Calculated properties

Compound & Case & Theory & Remark & Result \\
\hline
InxAl1−xP (x = 0.6875)/ZnS1−xSex (x = 0.875) heterojunction grown on GaAs(110) & - & HSE06+SOC & this method failed a lab check: barrier for electrons & electron barrier from the first layer into the second -0.149 eV \\
orthorhombic zinc germanium nitride (010)/trigonal barium antimonate (10-12) interface & - & r²SCAN+rVV10 with HSE06 band edges & - & valence offset (film less substrate) 2.30 eV; conduction offset (film less substrate) 0.70 eV \\
hexagonal technetium(0001)/monoclinic gallium telluride (20-1) & - & r²SCAN+rVV10 & this method failed a lab check: work of separation & work of separation 1.08 J/m² \\
Pm-3n W(110) on P-4m2 AlInP2(100) [zincblende (110)] & - & r²SCAN+rVV10 with HSE06 band edges & this method failed a lab check: a barrier's change between two metals on one substrate & electron barrier 0.79 eV; hole barrier 1.39 eV \\
Fm-3m Pt(111) on P21/c La2SiO5(10-1) & - & r²SCAN+rVV10 with HSE06 band edges & this method failed a lab check: a barrier's change between two metals on one substrate & electron barrier 3.40 eV; hole barrier 2.84 eV \\
tetragonal barium orthostannate (001)/tetragonal calcium hydride chloride (001) interface & - & r²SCAN+rVV10 with HSE06 band edges & - & valence offset (film less substrate) 2.18 eV; conduction offset (film less substrate) 1.68 eV \\
anti-bixbyite magnesium phosphide (110)/rhombohedral KTbS2(10-14) interface & - & r²SCAN+rVV10 with HSE06 band edges & 4f levels left out & valence offset (film less substrate) 1.04 eV; conduction offset (film less substrate) 0.13 eV \\
RuTi on amorphous HfSiO4 & - & r2SCAN & a learned potential made the glass; this method failed a lab check: effective work function on HfO₂ & effective work function 4.125 eV \\
NbIr on diamond(111) & - & r²SCAN with HSE06 band edges & this method failed its lab check & electron barrier 4.05 eV; hole barrier 1.25 eV \\
hexagonal Ti2AlC(0001)/fluorite calcium fluoride (111) & - & r²SCAN+rVV10 & this method failed a lab check: work of separation & work of separation 0.99 J/m² \\
Rh(111) on BaO(001) (rock salt structure) & - & r²SCAN+rVV10 & - & spacing 2.37 Å \\
La4Sb3 on cadmium sulfide (10-10) & - & r²SCAN with HSE06 band edges & this method failed its lab check & electron barrier -0.23 eV; hole barrier 2.40 eV \\
orthorhombic phosphorus(010)/orthorhombic NdRhO3(100) interface & - & r²SCAN+rVV10 with HSE06 band edges & 4f levels left out & valence offset (film less substrate) 1.41 eV; conduction offset (film less substrate) -0.46 eV \\
ruthenium on cadmium telluride (001) & - & r2SCAN & - & interface energy 1.83 J/m² \\
C2/c Nb2O5(001) on I41/a BaAu2O4(110) & - & r²SCAN+rVV10 & - & work of separation 0.56 J/m²; shortest distance across 1.76 Å; interface dipole 0.75 eV \\
SrSnO3/YScO3 on YScO3(001) & - & a dielectric-dependent hybrid+SOC & this method failed a lab check: barrier for electrons & electron barrier from the first layer into the second 3.032 eV \\
Fm-3m Rh(110) on Pm-3m LaAlO3(110) & - & r²SCAN+rVV10 with HSE06 band edges & this method failed a lab check: a barrier's change between two metals on one substrate & electron barrier 2.02 eV; hole barrier 2.85 eV \\
Fm-3m Na2Te(110) on P63mc AlN(10-10) & - & r²SCAN+rVV10 with HSE06 band edges & - & valence offset (film less substrate) 1.01 eV; conduction offset (film less substrate) -1.92 eV \\
a-La0.9Sc0.1O1.5 on Ga2AsP & - & dielectric-dependent PBE0 & a learned potential made the glass; this method failed its lab check & calculated insulator gap 4.992 eV \\
Hf2Cu on c-BN(001) & - & r2SCAN & - & interface energy 2.39 J/m² \\
trigonal SrMg2Sb2(10-11)/orthorhombic ScAlN2(100) [wurtzite (11-20)] & - & r²SCAN+rVV10 & - & work of separation 1.05 J/m²; shortest distance across 2.04 Å; interface dipole 0.79 eV \\
Al substituting for Si at the Ti5Si3(0001)/Si(111) interface & 1.95×10¹⁴ per cm² & HSE06 & another sort of site lies lower; an idealized interface; the same calculation in r2SCAN failed its lab check & electron barrier 0.76 eV; hole barrier 0.40 eV \\
LaS on β-Ga2O3(001) & - & r²SCAN with HSE06 band edges & this method failed its lab check & electron barrier 0.00 eV; hole barrier 4.19 eV \\
hexagonal CaIn2P2(0001)/cubic ceria(111) interface & - & r²SCAN+rVV10 with HSE06 band edges & - & valence offset (film less substrate) 2.10 eV; conduction offset (film less substrate) -0.24 eV \\